Computed values

single Al adatom on α-cristobalite SiO2(101) with 2.4 OSiMe3 and 2.4 OH per nm², unreacted with the surface / rev-vdW-DF2 (remark: the same calculation in r2SCAN+rVV10 missed its lab check; may include a change of the surface itself; an atom lies within the surface) / binding energy against the free atom (positive if bound): 0.78 eV